Calculated properties

TiNb2TaC4 (P2/m, no. 10), Hf dopant on a Nb site (site 1 of 2), 12.5% Hf substitution by GGA-PBE → density of states within about 0.4 eV of the Fermi level 0.326 states/eV per atom